Simulation summary

Task: estimate the r2SCAN meta-GGA result for N at the Si site with added H near the SiO<sub>2</sub>/Si(001) interface, interface structure 2 (at a depth of 8.3 Å in the Si from interface 1) (remark: one site in one model; the passivant doesn't stay bonded at the defect; not checked against measurements).
Answer: passivation energy relative to H<sub>2</sub> molecules (negative if exothermic) with the Fermi level at Si midgap -0.63 eV